[a fit to the RPA's screening (on r2SCAN's bands)] hexagonal Be4Zn3O7 (P6_3, hexagonal): range-separation parameter = 1.47 Å⁻¹
[a fit to the RPA's screening (on r2SCAN's bands)] rhombohedral NaTl2BaB3O9 (R3, rhombohedral): range-separation parameter = 1.36 Å⁻¹
[a fit to the RPA's screening (on r2SCAN's bands)] monoclinic AlCdMgSi2N5 (P2_1, monoclinic): range-separation parameter = 1.41 Å⁻¹
[a fit to the RPA's screening (on r2SCAN's bands)] orthorhombic Zn2TlLiO4 (Pmn2_1, orthorhombic): range-separation parameter = 1.30 Å⁻¹
[a fit to the RPA's screening (on r2SCAN's bands)] monoclinic Al4Ga2O9 (C2/m, monoclinic): range-separation parameter = 1.46 Å⁻¹
[a fit to the RPA's screening (on r2SCAN's bands)] orthorhombic Sc2TeSe2 (Immm, orthorhombic): range-separation parameter = 1.22 Å⁻¹
[a fit to the RPA's screening (on r2SCAN's bands)] orthorhombic CuSi2N3 (Cmc2_1, orthorhombic): range-separation parameter = 1.47 Å⁻¹
[a fit to the RPA's screening (on r2SCAN's bands)] β-Y2Si2O7 (C2/m): range-separation parameter = 1.42 Å⁻¹
[a fit to the RPA's screening (on r2SCAN's bands)] rhombohedral Al2InScO6 (R3, rhombohedral): range-separation parameter = 1.49 Å⁻¹
[a fit to the RPA's screening (on r2SCAN's bands)] cubic Ag3Ge5P6 (I-43m, cubic): range-separation parameter = 1.26 Å⁻¹
[a fit to the RPA's screening (on r2SCAN's bands)] hexagonal ZrMg4S5 (P6_3/mmc, hexagonal): range-separation parameter = 1.28 Å⁻¹
[a fit to the RPA's screening (on r2SCAN's bands)] monoclinic GaBe2GeSiN5 (P2_1, monoclinic): range-separation parameter = 1.45 Å⁻¹